When Sn2S3Se (Ima2) is calculated with HSE06@PBE, the computed band gap is 1.44 eV.
We ran PBE+D3 on In2GaSb3 (I-4m2) (+3% biaxial strain in the (001) plane, other dimensions held) and found that its computed band gap is 0.00 eV.